Simulation summary

SnZn4Pd3La2 (P-4m2) was studied in r²SCAN, where its imaginary part of the interband dielectric function at 0.5 eV equals 84, its imaginary part of the interband dielectric function at 0.75 eV equals 53, its imaginary part of the interband dielectric function at 1 eV equals 32, its imaginary part of the interband dielectric function at 1.25 eV equals 25, its imaginary part of the interband dielectric function at 1.5 eV equals 23 and its imaginary part of the interband dielectric function at 2 eV equals 15.

W5Ta3 (P4/mmm) was studied in r²SCAN, where its imaginary part of the interband dielectric function at 3 eV equals 19 and its imaginary part of the interband dielectric function at 5 eV equals 19.

AuHf4C2As (P-6m2) was studied in r²SCAN, where its imaginary part of the interband dielectric function at 0.5 eV equals 50, its imaginary part of the interband dielectric function at 0.75 eV equals 43, its imaginary part of the interband dielectric function at 1 eV equals 37, its imaginary part of the interband dielectric function at 1.25 eV equals 40, its imaginary part of the interband dielectric function at 1.5 eV equals 16 and its imaginary part of the interband dielectric function at 2 eV equals 9.0.

Al8PdHf2 (P4/mmm) was studied in r²SCAN, where its imaginary part of the interband dielectric function at 0.5 eV equals 97, its imaginary part of the interband dielectric function at 0.75 eV equals 48, its imaginary part of the interband dielectric function at 1 eV equals 36, its imaginary part of the interband dielectric function at 1.25 eV equals 31, its imaginary part of the interband dielectric function at 1.5 eV equals 23 and its imaginary part of the interband dielectric function at 2 eV equals 18.

BaCa2PdO5 (Immm) was studied in r²SCAN, where its imaginary part of the interband dielectric function at 0.5 eV equals 0.03, its imaginary part of the interband dielectric function at 0.75 eV equals 0.73, its imaginary part of the interband dielectric function at 1 eV equals 0.67, its imaginary part of the interband dielectric function at 1.25 eV equals 1.6, its imaginary part of the interband dielectric function at 1.5 eV equals 5.8 and its imaginary part of the interband dielectric function at 2 eV equals 1.2.

Within r²SCAN, Ag5Pd6S (Immm) is found to have an imaginary part of the interband dielectric function at 3 eV of 11 and an imaginary part of the interband dielectric function at 5 eV of 5.3.

Within r²SCAN, AgPt4Y2Ge3 (P-4m2) is found to have an imaginary part of the interband dielectric function at 3 eV of 12 and an imaginary part of the interband dielectric function at 5 eV of 6.9.

Within r²SCAN, AlVFe2 (P4/mmm) is found to have an imaginary part of the interband dielectric function at 0.5 eV of 24, an imaginary part of the interband dielectric function at 0.75 eV of 14, an imaginary part of the interband dielectric function at 1 eV of 17, an imaginary part of the interband dielectric function at 1.25 eV of 18, an imaginary part of the interband dielectric function at 1.5 eV of 28 and an imaginary part of the interband dielectric function at 2 eV of 38.